Simulation summary

Formula & Space group & System & Method & Remark & Result \\
\hline
beta-Si₃N₄ & - & complex of the N vacancy and interstitial H, charge -1, spin 1/2, on the N site with 3 Si at a mean 1.74 Å, about C1 symmetry, nucleus: Si with 1 H at 1.71 Å and 3 N at 1.77 to 1.81 Å, 2.93 Å from the atom with the most spin & DD-PBE0 on HSE06 geometries & this charge is never the stable one; the isotropic part lacks core polarization & ²⁹Si isotropic hf coupling (Axx + Ayy + Azz)/3 -439 MHz; anisotropic ²⁹Si hyperfine constant b (A∥ = a + 2b) -21.2 MHz \\
gaseous CoF(CO) & - & name: carbonylfluorocobalt & CCSD(T)//ωB97X-D3(BJ) & not checked against measurements & vertical IP 9.39 eV; first adiabatic ionization energy 8.84 eV; EA_vert 1.45 eV; adiabatic electron affinity EA_ad 1.74 eV; vertical detachment energy of the anion 1.89 eV \\
transfer of the cyclo-C(CHCH₃)CHCHCHCH ligand from the Rh adatom of Rh(cyclo-C(CHCH₃)CHCHCHCH)* to the Rh(211) surface & - & - & harmonic transition-state theory on optB88-vdW//rev-vdW-DF2 & the same calculation in rev-vdW-DF2 missed its lab check on barriers; close to its periodic image, so may depend on the cell's size & log10 kf(200 °C) in s⁻¹ 8.3; log10 kf(300 °C) in s⁻¹ 9.1; log10 kf(400 °C) in s⁻¹ 9.7; common logarithm of the rate constant of the back reaction in s⁻¹ per site, at 300 °C and unit coverages 9.4 \\
aqueous complexation reaction [Fe(H₂O)₆]3+ + C₃H₄N₂ = [Fe(C₃H₄N₂)(H₂O)₅]3+ + H₂O & - & ligand, in any protonation state: imidazole & LC-ωPBE-D3(BJ)/SMD//B3LYP-D4 with no outer waters & the same calculation in ωB97M-V/SMD missed its lab check; the method's mean absolute error on like measurements is 8.8 log units & log K for binding at 25 °C 7.0 \\
the reaction Ru(cymene)(tmm)(g) + 28 O3(g) → Ru(s) + 14 CO2(g) + 10 H2(g) + 28 O2(g) & - & cymene: p-cymene, tmm: trimethylenemethane & r2SCAN+rVV10//rev-vdW-DF2 & this method missed its lab check, putting depositions too far uphill & ΔE_elec of reaction -103.62 eV; Gibbs free energy of reaction at 200 °C and 1 bar partial pressure of each gas -119.78 eV; Gibbs free energy of reaction at 300 °C and 1 bar partial pressure of each gas -122.87 eV; Gibbs free energy of reaction at 400 °C and 1 bar partial pressure of each gas -125.94 eV \\
amorphous SiO₂ network & - & reaction Si-O + HCl → Si-Cl + H-O of one molecule with one Si-O bond, for one 1.63 Å Si–O bond selected for low product energy, attacked Si coordinated by 4 O, leaving O by 2 Si, Si–O–Si angle 143° & transition-state theory on r2SCAN+rVV10 & not checked against measurements; a learned potential made the glass; no tunnelling or back reaction & lg A at 900 °C (prefactor A in s⁻¹, incl. ZPVE contribution) 11.6 \\
interstitial O in amorphous In-Ga-Zn oxide (In:Ga:Zn = 1:2:1) & - & at a site where it rests at charge 0 as a peroxide ion, with O bonded to Zn at 2.08 Å, Ga at 2.17 Å, In at 2.22 Å, and O bonded to Ga at 2.12 Å, In at 2.18 Å & HSE06 (relaxed in HSE06) & a learned potential made the glass; not checked against measurements, and a related check on crystals missed; one site in one model & charge-state transition level (2−/0) referenced to the VBM 1.31 eV \\
CH₂CCHC(a) → CH₂CCC(a) + H(a) on NiSi(111)-Ni/Si & - & - & harmonic transition-state theory on optB88-vdW//rev-vdW-DF2 & the same calculation in rev-vdW-DF2 missed its lab check on barriers & log10 kf(200 °C) in s⁻¹ -2.1; log10 kf(300 °C) in s⁻¹ 0.7; log10 kf(400 °C) in s⁻¹ 2.6; common logarithm of the rate constant of the back reaction in s⁻¹ per site, at 300 °C and unit coverages -1.9 \\
pristine (001) facet of m-HfO₂ & - & O atom (in ClMoO2; bonded to Mo, and to Hf of the surface) of reacted MoO2Cl2 (split into ClMoO2 (on Hf and O) and Cl (on Hf)), adsorption density 0.95 nm⁻² & r2SCAN+rVV10 & the surface is metastable, as it has a lower form; other products may be lower & bond distance R(O–Mo) 1.81 Å; adsorbate–substrate bond distance d(O–Hf) 2.01 Å; vertical offset Δz from the highest non-H atom of the pre-adsorption surface 0.8 Å \\
clean copper (111) surface & - & reaction HfCp(NMe2)3 → Hf(C5H5)(NMe2)2* + NMe2* (HfCp(NMe2)3 = (cyclopentadienyl)tris(dimethylamido)hafnium) at a full inhibitor layer of benzotriazole (bound by benzotriazole → C6H4N3* + ½ H2; 4.7 per nm²), 1.48 nm² periodic slab, gas held at 10 Pa & transition-state theory on optB88-vdW//r2SCAN+rVV10 & not checked against measurements; a surface atom is drawn up, over an unknown barrier; from a constrained structure, not a true saddle; with estimated vibrations & Arrhenius activation energy of the reaction from the adsorbed state at 250 °C 3.45 eV; log10(k/s⁻¹) from the adsorbed state at 250 °C -23.4; log10 γ (γ = reaction probability per collision) at 250 °C -35.7 \\
Ir(111), with a quarter layer of O in fcc hollows (2×2) & - & C atom (in C5H5Ru; bonded to H, 2 C and Ru; one of 5 alike) of the adsorbed product of the step RuCp2 → Ru(C5H5)* + C5H5*, coverage 0.98 per nm² & PBEsol ΔSCF on r2SCAN+rVV10 geometries & its lab check passed, but had no case like this; the product may have lower forms & Fermi-referenced C 1s XPS binding energy calibrated to a single measured peak 284.49 eV \\
ZrO₂ (polar orthorhombic Pca2₁) doped with B on 12.5% of the cation sublattice and charge-balanced by vacancies on 3.12% of O sites & - & no applied stress, one SQS realization with cell contents Zr₂₈B₄O₆₂ & r2SCAN+rVV10 & the polar phase is strongly distorted & mean Bader net atomic charge on boron 2.42 e; mean Bader net atomic charge on zirconium 2.69 e; mean Bader net atomic charge on oxygen -1.37 e \\
gaseous SiF & - & - & ωB97M-V//PBE0-D3(BJ) & - & ground-state spin multiplicity, M = 2S + 1 2 \\
amorphous form of InGaZnO₄ & - & O atom (bonded to 3 In and 1 Ga; 3.04 Å from the defect) at interstitial H (charge +1; as a hydroxyl; nearest metals Ga at 2.4 Å, In at 2.5 Å, In at 2.7 Å, In at 2.9 Å and In at 3.0 Å) & DFT (r2SCAN) & not checked against measurements; a learned potential made the glass; without the cell's charged background, about 0.2 eV higher per unit of positive charge; with the core hole its sign may differ & initial-state O 1s core-level binding energy shift relative to the O average in the defect-free film 0.32 eV; defect-induced initial-state shift in the O 1s binding energy of the same atom 0.20 eV \\
substitutional defect Si_Se in an unsupported 2H-WSe₂ sheet one monolayer thick & - & - & rev-vdW-DF2 & such values missed their lab check & charge-state transition level (−/0) referenced to the VBM 0.88 eV; charge-state transition level (−/0) under the CBM 0.72 eV; (0/-1) transition level referenced to vacuum -4.43 eV; charge-state transition level (2−/−) referenced to the VBM 2.04 eV; charge-state transition level (2−/−) under the CBM -0.44 eV; (-1/-2) transition level referenced to vacuum -3.28 eV \\
gas-phase reaction BH2(NiPr2) → BH2(NHiPr) + propene & - & - & ωB97M-V//PBE0-D3(BJ) & not checked against measurements & ΔH^‡(298 K), single step 345.6 kJ/mol; Gibbs free energy of activation at 298 K and 1 bar (one step) 339 kJ/mol; Gibbs free energy of activation at 500 K and 1 bar (one step) 335 kJ/mol; Gibbs free energy of activation at 700 K and 1 bar (one step) 331 kJ/mol \\
Hf₀.₅Zr₀.₅O₂ (Pca2₁) doped with Si at 6.25% of the cation sublattice & - & biaxially strained (-3%) (001) film, single Hf₁₅Zr₁₅Si₂O₆₄ SQS, coherent polarization reversal through the tetragonal structure & HSE06 on r2SCAN+rVV10 geometries & not checked against measurements & energy barrier for polarization reversal 80.6 meV per formula unit \\
clean Si₀.₅Ge₀.₅(001)-(2×1) surface, pseudomorphically strained to Si (−2.0% strain) & - & reaction PH3(g) → PH2* + H* (dissociative adsorption) at the two atoms of one dimer (bare Si and bare Si), periodic surface cell, 2.36 nm² & RPBE//r2SCAN+rVV10 & not checked against measurements; one random arrangement of the alloy & E_ads of the unreacted molecule (negative = bound) -0.73 eV; energy of the product relative to the separated reactants -1.61 eV \\
reaction TiBr4* + H* → TiBr3* + HBr* on Si/Ti-terminated C54-TiSi2(131) (axes a < b < c) & - & - & r2SCAN+rVV10//rev-vdW-DF2 & this method puts whole depositions too far uphill & reaction energy relative to isolated adsorbed species, without coadsorbate interactions 1.31 eV \\
elementary step CC(C)O* + * → CCO* + C* on Mo(110) & - & - & harmonic transition-state theory on optB88-vdW//rev-vdW-DF2 & the same calculation in rev-vdW-DF2 missed its lab check on barriers & log10 kf(200 °C) in s⁻¹ 6.8; log10 kf(300 °C) in s⁻¹ 8.1; log10 kf(400 °C) in s⁻¹ 9.0; common logarithm of the rate constant of the back reaction in s⁻¹ per site, at 300 °C and unit coverages 1.3 \\
the aqueous conversion of [Hf(C4H3O6)(OH)(H2O)3] (capped octahedral, singlet, ligand bound by 1 alcohol O and 2 carboxyl O, protonated at alcohol O) to [Hf(C4H4O6)(OH)2(H2O)2] (pentagonal bipyramidal, singlet, ligand bound by 1 alcohol OH and 2 carboxyl O, protonated at alcohol O and coordinated alcohol O) & - & balanced by liquid water; ligand, in any protonation state: L-tartrate & LC-ωPBE-D3(BJ)/SMD//B3LYP-D4 with no outer waters & not checked against measurements & standard Gibbs free energy change at 25 °C 4.4 kJ/mol \\
a-Al₂O₃ slab with 7.2 surface OH per nm² & - & reaction O-[C3H9Si]* + MoCp2H2 → O-MoH(C5H5)2* + [C3H9Si]H (MoCp2H2 = bis(cyclopentadienyl)dihydridomolybdenum) at a full inhibitor layer of (dimethylamino)trimethylsilane (bound by SiMe3(NMe2) + H* → SiC3H9* + C2H7N; 2.7 per nm²), simulation cell cross-section 1.11 nm² & HSE06-D3(BJ)//r2SCAN+rVV10 & not checked against measurements; one patch of a glass that a learned potential made; the slab has a lower form & energy change of reaction from isolated reactants to adsorbed products 1.14 eV; reaction energy to the fully separated products, referenced to the separated reactants 1.58 eV \\
hydroxylated monoclinic ZrO₂(1̄11) surface (4.5 bridging OH/nm²) & - & C atom (in C5H9O2; bonded to 2 O and C) of reacted tBuCOOH (split into C5H9O2 (on Zr) and H (on O)), adsorption density 0.75 nm⁻² & PBEsol ΔSCF on r2SCAN+rVV10 geometries & its lab check passed, but had no case like this; other products may be lower; less sure, as electrons probably drifted into a level that the hole pulls down & binding energy Eb of the carbon 1s level with respect to the vacuum level of the surface without adsorbates (calibrated to one measured line) 292.95 eV \\
amorphous oxide of Ga and Zn in the atomic ratio 1:1 & - & Ga atom (neighbours O at 1.81, 1.84, 1.84 and 1.85 Å; nearest metal Ga at 2.97 Å; 3.82 Å from the defect) at an O vacancy (charge +1; the missing O was bonded to 2 Ga and 1 Zn; nearest metals Ga at 1.8 Å, Ga at 1.9 Å, Zn at 2.6 Å, Ga at 3.5 Å and Ga at 3.8 Å) & DFT (r2SCAN) & a learned potential made the glass; this form is never the stable one in HSE06 & s-like net spin within the atom's PAW radius -0.001 electrons; p component of the local spin magnetization in the PAW sphere -0.002 electrons; d spin density integrated over the atom's PAW sphere 0.002 electrons \\
bare CoSi₂(111) slab whose topmost trilayer is Si–Co–Si & - & N atom (in C6H18N3Si; bonded to 2 C and Si, and to Si of the surface; one of 2 alike) of reacted SiH(NMe2)3 (split into C6H18N3Si (on Co and Si) and H (on Co)), adsorption density 0.91 nm⁻² & RPBE ΔSCF on r2SCAN+rVV10 geometries & its lab check passed, but had no case like this; other products may be lower & Fermi-referenced N 1s XPS binding energy calibrated to a single measured peak 399.61 eV \\
reaction Ir(CH₃)(CO)₃* + H* → Ir(CO)₃* + CH₄* on the Al/Ir-terminated IrAl(110) surface & - & - & rev-vdW-DF2 & this method missed its lab check & ETS − EIS, with the reactants adsorbed separately as the initial state 1.00 eV \\
H₂ adsorbed on silicon (100)-(2×1) terminated with one Cl per dimer atom & - & molecular adsorption, coverage 0.85 nm⁻² & r2SCAN+rVV10 & not checked against measurements & electronic adsorption energy ΔE_ads, exothermic negative -0.04 eV \\
gaseous CoCp(NH3) & - & name: ammine(cyclopentadienyl)cobalt & binary-encounter-Bethe (BEB) theory on Hartree-Fock orbitals with an ωB97M-V threshold & not checked against measurements; Hartree-Fock's electronic state may differ from DFT's & maximum total electron-impact ionization cross section 16.6 Å²; electron energy E_max at peak ionization cross section 76 eV \\
amorphous In-Ga oxide (In:Ga = 2:1) & - & O atom (bonded to 2 In and 1 Ga; 3.96 Å from the defect) at interstitial H (charge -1; as a hydroxyl; nearest metals In at 2.5 Å, Ga at 2.5 Å, In at 2.6 Å, In at 2.6 Å and In at 2.9 Å) & HSE06 on r2SCAN geometries & such values missed their lab check; a learned potential made the glass; it may ionize in a larger cell; metals trap two of the electrons, and in HSE06 such forms are almost never as stable as charge +1; includes a lasting rearrangement of the glass & nuclear quadrupole coupling constant C_Q of ¹⁷O 4.75 MHz \\
amorphous In-Ga-Zn-O (In:Ga:Zn = 1:1:2) & - & Ga atom (bonded to 4 O; 2.93 Å from the defect) at an O vacancy (charge 0; the missing O was bonded to 1 In, 1 Ga and 2 Zn; nearest metals Zn at 1.6 Å, Zn at 1.7 Å, In at 2.1 Å, Ga at 2.9 Å and Ga at 3.7 Å) & DFT (r2SCAN) & not checked against measurements; a learned potential made the glass; includes a lasting rearrangement of the glass; with the core hole its sign may differ & initial-state Ga 1s core-level binding energy shift relative to the Ga average in the defect-free film -0.02 eV; defect-induced initial-state shift in the Ga 1s binding energy of the same atom 0.40 eV \\
SrHg₂ & P6/mmm & relaxed using the r2SCAN functional & HSE06 + Boltzmann transport with a constant mean free path & not checked against measurements; the lattice has imaginary phonons at 295 K in one or more functionals & orbital contribution to the transverse MR ratio (3-axis avg., B·λ = 100 T·nm) 1.7 %; orbital contribution to the transverse MR ratio (3-axis avg., B·λ = 1000 T·nm) 35 %; three-axis-averaged longitudinal orbital magnetoresistance at Bλ = 100 T·nm 0.55 %; three-axis-averaged longitudinal orbital magnetoresistance at Bλ = 1000 T·nm 10 % \\
aqueous complexation reaction [Ga(H₂O)₆]3+ + C₇H₆N₂ = [Ga(C₇H₆N₂)(H₂O)₅]3+ + H₂O & - & ligand, in any protonation state: benzimidazole & ωB97M-V/C-PCM//B3LYP-D4 with no outer waters & the same calculation in ωB97M-V/SMD missed its lab check & log K for binding at 25 °C 7.5 \\